DFT results

Ca2SiB2O7 (space group No. 15) by G₀W₀@r2SCAN → theoretical smallest vertical QP gap minus fundamental QP gap (G₀W₀ without e–h interaction) 0.13 eV